| formula | space group | theory | remark | highest phonon wavenumber at q = 0 (without LO–TO splitting) [cm⁻¹] |
|---|---|---|---|---|
| TaNbAsP | Cm | SevenNet-l3i5 (machine-learned potential) | without LO-TO splitting | 355 |